alpha-Al2O3 (R-3c), interstitial C, in the lowest form on its migration path
functional: r2SCAN
remark: depends on the cell's size; a rival form or path lies close; not checked against measurements
lowest principal value of the elastic dipole tensor for q = +4, E$_F$ = E$_{VBM}$ (positive = expansive): 0.7 eV
P$_2$ (principal elastic dipole components ordered P$_1$ ≤ P$_2$ ≤ P$_3$, positive = expansive), q = +4, E$_F$ = E$_{VBM}$: 0.7 eV
highest principal component of the elastic dipole tensor, P$_{max}$ (charge state +4, Fermi level at the valence band maximum, positive for expansion of the host): 60.2 eV